Calculated properties

* Ba<sub>3</sub>MoTc<sub>2</sub>O<sub>9</sub> in P6<sub>3</sub>/mmc, No. 194: DFT-r2SCAN magnetic moment 0.00 μB/atom
* AgVNO<sub>5</sub> in P-1, No. 2: r²SCAN+U+rVV10 magnetic moment 0.00 μB/atom
* SrY<sub>2</sub>ZnO<sub>5</sub> in Pnma, No. 62: DFT-r2SCAN magnetic moment 0.00 μB/atom
* PtC in P2<sub>1</sub>/m, No. 11: r²SCAN+rVV10 magnetic moment 0.00 μB/atom
* MgNb<sub>2</sub>Si in Pmc2<sub>1</sub>, No. 26: DFT-r2SCAN magnetic moment 0.00 μB/atom
* Na2V2(PO4)(SO4)F3 in F222: r²SCAN+U magnetic moment 0.00 μB/atom
* Sc2Ir5GaB2 in P4/mbm: DFT-r2SCAN magnetic moment 0.00 μB/atom
* BaGe2O4 in R-3: DFT-r2SCAN magnetic moment 0.00 μB/atom
* AlGe<sub>5</sub>Bi<sub>2</sub> in Pm, No. 6: r²SCAN+rVV10 magnetic moment 0.00 μB/atom
* As2TeSe2 in R-3m: rev-vdW-DF2 magnetic moment 0.00 μB/atom
* TiNbSn<sub>2</sub> in P6<sub>3</sub>/mmc, No. 194: DFT-r2SCAN (remark: the magnetic order is undecided) magnetic moment 0.00 μB/atom
* Mn<sub>5</sub>NiSi<sub>6</sub> in P2<sub>1</sub>, No. 4: DFT-r2SCAN magnetic moment 0.00 μB/atom